{"formula": "YSc₂MgN (yttrium scandium magnesium nitride)", "sg": "P4/mmm", "xc": "r²SCAN", "absorption cross section per unit volume of a small sphere in water from 400 to 700 nm [μm²/μm³]": 18, "absorption cross section per unit volume of a small sphere in water from 700 to 1350 nm [μm²/μm³]": 6.1}
{"formula": "ZrTi₂InB (zirconium titanium indium boride)", "sg": "P4/mmm", "xc": "r²SCAN", "absorption cross section per unit volume of a small sphere in water from 400 to 700 nm [μm²/μm³]": 10, "absorption cross section per unit volume of a small sphere in water from 700 to 1350 nm [μm²/μm³]": 3.3}
{"formula": "Mg2SnBi", "sg": "P4/mmm", "xc": "r²SCAN+rVV10", "absorption cross section per unit volume of a small sphere in water from 400 to 700 nm [μm²/μm³]": 14, "absorption cross section per unit volume of a small sphere in water from 700 to 1350 nm [μm²/μm³]": 2.8}
{"formula": "SrIr₂Si₂ (strontium iridium silicide)", "sg": "Fddd", "xc": "r²SCAN", "absorption cross section per unit volume of a small sphere in water from 400 to 700 nm [μm²/μm³]": 15, "absorption cross section per unit volume of a small sphere in water from 700 to 1350 nm [μm²/μm³]": 8.3}
{"formula": "NiPtTe₂ (nickel platinum telluride)", "sg": "P3m1", "xc": "r²SCAN+rVV10", "absorption cross section per unit volume of a small sphere in water from 400 to 700 nm [μm²/μm³]": 22, "absorption cross section per unit volume of a small sphere in water from 700 to 1350 nm [μm²/μm³]": 5.9}
{"formula": "Ti4SiP", "sg": "P4/mcc", "xc": "r²SCAN", "absorption cross section per unit volume of a small sphere in water from 400 to 700 nm [μm²/μm³]": 15, "absorption cross section per unit volume of a small sphere in water from 700 to 1350 nm [μm²/μm³]": 4.7}
{"formula": "La2Pd2Te", "sg": "P4/mbm", "xc": "r²SCAN+rVV10", "absorption cross section per unit volume of a small sphere in water from 400 to 700 nm [μm²/μm³]": 16, "absorption cross section per unit volume of a small sphere in water from 700 to 1350 nm [μm²/μm³]": 5.5}
{"formula": "InSnSe", "sg": "I4/mmm", "xc": "r²SCAN+rVV10", "absorption cross section per unit volume of a small sphere in water from 400 to 700 nm [μm²/μm³]": 17, "absorption cross section per unit volume of a small sphere in water from 700 to 1350 nm [μm²/μm³]": 5.4}